DFT results

Q: What does PBEsol on HSE06 geometries give for the point defect Nb$_\text{Hf}$ in monoclinic HfO$_2$ (charge 0, spin 1/2, about C1 symmetry, nucleus: O with 1 Nb at 2.00 Å and 2 Hf at 2.07 to 2.13 Å, 2.0 Å from the atom with the most spin)?
A: The isotropic ¹⁷O hyperfine coupling a is 4.32 MHz, the axial ¹⁷O hyperfine coupling b (A∥ = a + 2b) is -3.37 MHz and the net spin on the atom (in its Voronoi cell) is 0.028 electrons.

Task: estimate the DD-PBE0 on HSE06 geometries result for the Cu$_\text{i}$–Sn$_\text{Si}$ complex in alpha-quartz SiO$_2$ (space group P3$_2$21) (charge +2, spin 1/2, about C1 symmetry, nucleus: O with 2 Si at 1.65 to 1.67 Å and 1 Cu at 2.22 Å, 2.22 Å from the atom with the most spin).
Answer: isotropic ¹⁷O hyperfine coupling a -19.3 MHz, axial ¹⁷O hyperfine coupling b (A∥ = a + 2b) -5.02 MHz and net spin on the atom (in its Voronoi cell) 0.022 electrons

Q: What does r2SCAN on HSE06 geometries give for Ga on Al's site next to Ge on Al's site in α-Al2O3 (space group R-3c) (charge 0, spin 1/2, about C3 symmetry, nucleus: O with 3 Al at 1.83 to 1.96 Å and 1 Ge at 1.97 Å, 1.97 Å from the atom with the most spin, mean of 3 alike) (remark: this charge is never the stable one; in a test radical the isotropic part was over 25% off the all-electron value)?
A: The isotropic ¹⁷O hyperfine coupling a is -138 MHz and the axial ¹⁷O hyperfine coupling b (A∥ = a + 2b) is -20.1 MHz.

Q: What does r2SCAN on HSE06 geometries give for the N$_\text{O}$–Al$_\text{Sn}$ complex in tetragonal rutile SnO$_2$ (charge -1, spin 1/2, about C2v symmetry, nucleus: O with 3 Sn at 2.06 to 2.08 Å, 2.99 Å from the atom with the most spin, mean of 4 alike) (remark: in a test radical the isotropic part was over 25% off the all-electron value)?
A: The isotropic ¹⁷O hyperfine coupling a is -2.46 MHz and the axial ¹⁷O hyperfine coupling b (A∥ = a + 2b) is -2.24 MHz.

Q: What does PBEsol on HSE06 geometries give for the point defect Pd$_\text{In}$ in c-In$_2$O$_3$ (charge 0, spin 1/2, on the In site with 6 O at a mean 2.18 Å, about Ci symmetry, nucleus: O with 1 Pd at 2.06 Å and 3 In at 2.17 to 2.24 Å, 2.06 Å from the atom with the most spin, mean of 2 alike)?
A: The isotropic ¹⁷O hyperfine coupling a is -14.5 MHz, the axial ¹⁷O hyperfine coupling b (A∥ = a + 2b) is -3.52 MHz, the quadrupole coupling eQVzz/h of ¹⁷O is -4.18 MHz and the net spin on the atom (in its Voronoi cell) is 0.020 electrons.

Q: What does r2SCAN on HSE06 geometries give for the Sc$_\text{Ti}$–Na$_\text{Sr}$ complex in antiferrodistortive TiSrO$_3$ (charge -1, spin 1/2, about C1 symmetry, nucleus: O with 2 Ti at 1.90 to 2.08 Å and 2 Sr at 2.64 to 2.67 Å, 2.6 Å from the atom with the most spin) (remark: this charge is never the stable one; some of the distortion may be the host's own; in a test radical the isotropic part was over 25% off the all-electron value)?
A: The isotropic ¹⁷O hyperfine coupling a is -20.9 MHz and the axial ¹⁷O hyperfine coupling b (A∥ = a + 2b) is -20.7 MHz.

Task: estimate the hybrid DFT (HSE06) result for B on Mg's site next to Ti on Mg's site in MgO (space group Fm-3m) (charge 0, spin 3/2, about C1 symmetry, nucleus: O with 4 Mg at 1.97 to 2.08 Å and 1 Ti at 2.08 Å, 2.08 Å from the atom with the most spin) (remark: a state with opposed spins is lower; the ground state is unsure).
Answer: isotropic ¹⁷O hyperfine coupling a -12.5 MHz, axial ¹⁷O hyperfine coupling b (A∥ = a + 2b) -2.71 MHz, quadrupole coupling eQVzz/h of ¹⁷O 2.17 MHz, field-gradient asymmetry η 0.31, net spin on the atom (in its Voronoi cell) 0.070 electrons and net s spin on the atom (in its PAW sphere) 0.004 electrons

Q: What does PBEsol on HSE06 geometries give for the Si$_\text{Ga}$–O$_\text{As}$ complex in cubic GaAs (charge +1, spin 1/2, about C1 symmetry, nucleus: O with 1 Si at 1.62 Å and 1 Ga at 1.98 Å, part of the defect, 3.08 Å from the atom with the most spin) (remark: this charge is never the stable one)?
A: The isotropic ¹⁷O hyperfine coupling a is -88.7 MHz, the axial ¹⁷O hyperfine coupling b (A∥ = a + 2b) is -4.12 MHz, the quadrupole coupling eQVzz/h of ¹⁷O is -5.34 MHz and the net spin on the atom (in its Voronoi cell) is 0.071 electrons.

Task: estimate the DD-PBE0 on HSE06 geometries result for the O$_\text{i}$–Hf$_\text{Ga}$ complex in β-Ga$_2$O$_3$ (space group C2/m) (charge 0, spin 1/2, on the Ga site with 6 O at a mean 2.00 Å, about C1 symmetry, nucleus: O with 1 Ga at 2.00 Å, 2 O at 2.05 to 2.20 Å and 1 Hf at 2.08 Å, part of the defect and with the most spin) (remark: this charge is never the stable one).
Answer: isotropic ¹⁷O hyperfine coupling a -36.7 MHz, axial ¹⁷O hyperfine coupling b (A∥ = a + 2b) -109 MHz, quadrupole coupling eQVzz/h of ¹⁷O -8.99 MHz and net spin on the atom (in its Voronoi cell) 0.640 electrons

Q: What does PBEsol on HSE06 geometries give for the V$_\text{O}$–Si$_\text{Hf}$ complex in zircon-type HfSiO$_4$ (charge -1, spin 1/2, about C1 symmetry, nucleus: O with 1 Si at 1.61 Å and 1 Hf at 2.02 Å, 2.54 Å from the atom with the most spin)?
A: The isotropic ¹⁷O hyperfine coupling a is -19.4 MHz, the axial ¹⁷O hyperfine coupling b (A∥ = a + 2b) is -5.32 MHz, the quadrupole coupling eQVzz/h of ¹⁷O is -2.97 MHz and the net spin on the atom (in its Voronoi cell) is 0.042 electrons.

Q: What does hybrid DFT (HSE06) give for the point defect Zn$_\text{La}$ in hexagonal La$_2$O$_3$ (space group P$\bar{3}$m1) (charge +1, spin 1, about Cs symmetry, nucleus: O with 1 Zn at 2.00 Å and 3 La at 2.45 to 2.63 Å, 3.1 Å from the atom with the most spin) (remark: a lower, rearranged state exists)?
A: The isotropic ¹⁷O hyperfine coupling a is -4.37 MHz, the axial ¹⁷O hyperfine coupling b (A∥ = a + 2b) is -3.63 MHz, the quadrupole coupling eQVzz/h of ¹⁷O is -2.72 MHz, the field-gradient asymmetry η is 0.58, the net spin on the atom (in its Voronoi cell) is 0.068 electrons and the net s spin on the atom (in its PAW sphere) is 0.002 electrons.

Task: estimate the DD-PBE0 on HSE06 geometries result for the Zn$_\text{Ga}$–Li$_\text{Zn}$ complex in ZnGaInO$_4$ (space group P2/m) (Ga and Zn ordered in rows, charge -1, spin 1/2, about C1 symmetry, nucleus: O with 1 Li at 1.95 Å and 3 In at 2.12 to 2.14 Å, 2.81 Å from the atom with the most spin).
Answer: isotropic ¹⁷O hyperfine coupling a -7.69 MHz, axial ¹⁷O hyperfine coupling b (A∥ = a + 2b) -5.33 MHz, quadrupole coupling eQVzz/h of ¹⁷O 2.84 MHz and net spin on the atom (in its Voronoi cell) 0.028 electrons

Q: What does DD-PBE0 on HSE06 geometries give for a vacancy of O in rutile TiO2 (space group P42/mnm) (charge 0, spin 1, about C1 symmetry, nucleus: O with 3 Ti at 1.88 to 1.98 Å, 8.35 Å from the atom with the most spin)?
A: The isotropic ¹⁷O hyperfine coupling a is 3.06 MHz, the axial ¹⁷O hyperfine coupling b (A∥ = a + 2b) is -1.53 MHz and the net spin on the atom (in its Voronoi cell) is 0.016 electrons.

Task: estimate the DD-PBE0 on HSE06 geometries result for the point defect Te$_\text{O}$ in baddeleyite (ZrO$_2$) (charge -1, spin 1/2, on the O site with 3 Zr at a mean 2.09 Å, about C1 symmetry, nucleus: O with 4 Zr at 2.11 to 2.28 Å, 2.11 Å from the atom with the most spin).
Answer: isotropic ¹⁷O hyperfine coupling a 1.94 MHz, axial ¹⁷O hyperfine coupling b (A∥ = a + 2b) -6.47 MHz, quadrupole coupling eQVzz/h of ¹⁷O -0.53 MHz and net spin on the atom (in its Voronoi cell) 0.069 electrons

Q: What does DD-PBE0 on HSE06 geometries give for C on N's site next to O on N's site in Si2N2O (space group Cmc21) (charge +1, spin 1/2, about C1 symmetry, nucleus: O with 3 Si at 1.76 to 1.80 Å, part of the defect, 2.8 Å from the atom with the most spin)?
A: The isotropic ¹⁷O hyperfine coupling a is 1.89 MHz, the axial ¹⁷O hyperfine coupling b (A∥ = a + 2b) is 0.18 MHz, the quadrupole coupling eQVzz/h of ¹⁷O is 6.42 MHz and the net spin on the atom (in its Voronoi cell) is 0.000 electrons.

Task: estimate the r2SCAN on HSE06 geometries result for the point defect Bi$_\text{Y}$ in cubic Y$_2$O$_3$ (space group Ia$\bar{3}$) (charge -3, spin 1/2, on the Y site with 6 O at a mean 2.28 Å, about C1 symmetry, nucleus: O with 3 Y at 2.14 to 2.26 Å, 3.26 Å from the atom with the most spin) (remark: this charge is never the stable one; in a test radical the isotropic part was over 25% off the all-electron value).
Answer: isotropic ¹⁷O hyperfine coupling a -10.5 MHz and axial ¹⁷O hyperfine coupling b (A∥ = a + 2b) -2.10 MHz